First-principles data

K3CuS2 (R-3c) was studied in r²SCAN+rVV10, where its mass-specific isochoric heat capacity at 298 K equals 0.578 J/(g K).
KCdZn2(BO3)2F (P-31c) was studied in r2SCAN meta-GGA, where its mass-specific isochoric heat capacity at 298 K equals 0.550 J/(g K).
Within r2SCAN meta-GGA, trizinc divanadate (Zn3V2O8) (Cmce) is found to have a mass-specific isochoric heat capacity at 298 K of 0.575 J/(g K).
Rb2CuBr3 (Pnma) was studied in r²SCAN+rVV10, where its mass-specific isochoric heat capacity at 298 K equals 0.310 J/(g K).
CdCl2-type nickel diiodide (R-3m) was studied in r²SCAN+U+rVV10, where its mass-specific isochoric heat capacity at 298 K equals 0.233 J/(g K).
Within r2SCAN meta-GGA, LaCuMgS3 (P2_1/m) is found to have a mass-specific isochoric heat capacity at 298 K of 0.429 J/(g K).
Within r2SCAN meta-GGA, Sr4GeN4 (P2_1/c) is found to have a mass-specific isochoric heat capacity at 298 K of 0.398 J/(g K).
Within r2SCAN meta-GGA, MgSc2O4 (Fd-3m) is found to have a mass-specific isochoric heat capacity at 298 K of 0.737 J/(g K).
Within r2SCAN meta-GGA, blödite-type Na2Cd(SO4)2·4H2O is found to have a mass-specific isochoric heat capacity at 298 K of 0.833 J/(g K).
Within r²SCAN+rVV10, AlOCl (Pca21) is found to have a mass-specific isochoric heat capacity at 298 K of 0.699 J/(g K).
Within r²SCAN+rVV10, NbSe2Cl2 (P-1) is found to have a mass-specific isochoric heat capacity at 298 K of 0.357 J/(g K).
Ba4BiAsO (I4mm) was studied in r²SCAN+rVV10, where its mass-specific isochoric heat capacity at 298 K equals 0.199 J/(g K).
Within r²SCAN+rVV10, Ba2Ag2ThSe5 (C2/m) is found to have a mass-specific isochoric heat capacity at 298 K of 0.217 J/(g K).
SrSnB2S6 (R-3) was studied in r2SCAN meta-GGA, where its mass-specific isochoric heat capacity at 298 K equals 0.484 J/(g K).
Ba3SeS2 (P-3m1) was studied in r²SCAN+rVV10, where its mass-specific isochoric heat capacity at 298 K equals 0.261 J/(g K).
BiSc(BO3)2 (R-3) was studied in r2SCAN meta-GGA, where its mass-specific isochoric heat capacity at 298 K equals 0.440 J/(g K).
GaAlF6 (R-3) was studied in r2SCAN meta-GGA, where its mass-specific isochoric heat capacity at 298 K equals 0.733 J/(g K).
Within r²SCAN+rVV10, Ba2ZrSe2S2 (I4/mmm) is found to have a mass-specific isochoric heat capacity at 298 K of 0.282 J/(g K).
Within r2SCAN meta-GGA, SrEr2O4 (Pnma) is found to have a mass-specific isochoric heat capacity at 298 K of 0.300 J/(g K).
LiCrCl4 (Imma) was studied in r²SCAN+U, where its mass-specific isochoric heat capacity at 298 K equals 0.676 J/(g K).
Within r²SCAN+rVV10, CsHoSiS4 (P2_12_12_1) is found to have a mass-specific isochoric heat capacity at 298 K of 0.339 J/(g K).
Within r²SCAN+U, alpha-lithium pentaferrite is found to have a mass-specific isochoric heat capacity at 298 K of 0.641 J/(g K).
Within r2SCAN meta-GGA, calcium tantalum aluminum silicate (Ca3Al3TaSi2O14) (P321) is found to have a mass-specific isochoric heat capacity at 298 K of 0.593 J/(g K).
Zn2GaO2N (Cmc21) was studied in r2SCAN meta-GGA, where its mass-specific isochoric heat capacity at 298 K equals 0.467 J/(g K).
inverse spinel Zn2SnO4 (Imma) was studied in r2SCAN meta-GGA, where its mass-specific isochoric heat capacity at 298 K equals 0.437 J/(g K).
NaClO2·3H2O (P-1) was studied in r²SCAN+rVV10, where its mass-specific isochoric heat capacity at 298 K equals 1.26 J/(g K).
RbSm2Ag3Se5 (Cmcm) was studied in r²SCAN+rVV10, where its mass-specific isochoric heat capacity at 298 K equals 0.242 J/(g K).
BaCa5Te6 (C2/m) was studied in r²SCAN+rVV10, where its mass-specific isochoric heat capacity at 298 K equals 0.263 J/(g K).
Within r²SCAN+rVV10, PS2F (Pnna) is found to have a mass-specific isochoric heat capacity at 298 K of 0.695 J/(g K).
SrCa3Cu2O6 (Cm) was studied in r2SCAN meta-GGA, where its mass-specific isochoric heat capacity at 298 K equals 0.580 J/(g K).
Within r²SCAN+U, Cs2MnV2O6Br2 (Cmm2) is found to have a mass-specific isochoric heat capacity at 298 K of 0.389 J/(g K).
Hf2Se3S (Pmn2_1) was studied in r²SCAN+rVV10, where its mass-specific isochoric heat capacity at 298 K equals 0.226 J/(g K).